{"compound": "TiOsP", "space_group": "P-62m", "method": "r2SCAN+rVV10", "mass density [g/cc]": 10.84, "energy above the lowest-energy combination of other phases [meV per atom]": 18, "atomisation energy per atom [eV/atom]": 6.61, "DOS at EF [per eV per atom]": 0.80}
{"compound": "BaHfV2O8", "space_group": "C2/m", "method": "DFT-r2SCAN", "mass density [g/cc]": 4.62, "energy above the lowest-energy combination of other phases [meV per atom]": -11, "atomisation energy per atom [eV/atom]": 6.47}
{"compound": "Li3CaSiN3", "space_group": "P-1", "method": "DFT-r2SCAN", "mass density [g/cc]": 2.66, "energy above the lowest-energy combination of other phases [meV per atom]": 14, "atomisation energy per atom [eV/atom]": 4.28}
{"compound": "ilmenite-type ZnMnO3", "method": "DFT-r2SCAN", "mass density [g/cc]": 5.75, "atomisation energy per atom [eV/atom]": 4.53}
{"compound": "ScFe2Ge2", "space_group": "I4/mmm", "method": "DFT-PBE", "mass density [g/cc]": 6.55, "energy above the lowest-energy combination of other phases [meV per atom]": 77, "atomisation energy per atom [eV/atom]": 4.66, "DOS at EF [per eV per atom]": 0.48}
{"compound": "NaEuBO3", "space_group": "C2/c", "method": "DFT-r2SCAN", "mass density [g/cc]": 5.33, "energy above the lowest-energy combination of other phases [meV per atom]": 5, "atomisation energy per atom [eV/atom]": 5.70}
{"compound": "WON", "space_group": "P2_1/c", "system": "spin polarisation off", "method": "DFT-r2SCAN", "mass density [g/cc]": 11.73, "atomisation energy per atom [eV/atom]": 6.42, "DOS at EF [per eV per atom]": 0.367}
{"compound": "LuRhAl", "space_group": "Pnma", "method": "DFT-r2SCAN", "mass density [g/cc]": 9.30, "energy above the lowest-energy combination of other phases [meV per atom]": -51, "atomisation energy per atom [eV/atom]": 5.44, "DOS at EF [per eV per atom]": 0.49}
{"compound": "LiN", "space_group": "P4/mmm", "method": "DFT-r2SCAN", "mass density [g/cc]": 1.64, "energy above the lowest-energy combination of other phases [meV per atom]": 59, "atomisation energy per atom [eV/atom]": 3.51, "DOS at EF [per eV per atom]": 0.19}
{"compound": "NaCrCl3", "space_group": "C222_1", "method": "r2SCAN+U", "mass density [g/cc]": 2.48, "energy above the lowest-energy combination of other phases [meV per atom]": 48}
{"compound": "rock-salt PbSe", "method": "DFT-PBE", "mass density [g/cc]": 7.91, "energy above the lowest-energy combination of other phases [meV per atom]": -321, "atomisation energy per atom [eV/atom]": 3.35, "experiment": "density 8.1 g/cm³ (300 K), cohesive energy 523 kJ/mol, or 2.71 eV per atom (heats of formation)"}
{"compound": "LaMnGe3", "space_group": "I4mm", "method": "DFT-r2SCAN", "mass density [g/cc]": 6.78, "atomisation energy per atom [eV/atom]": 4.20, "DOS at EF [per eV per atom]": 0.456}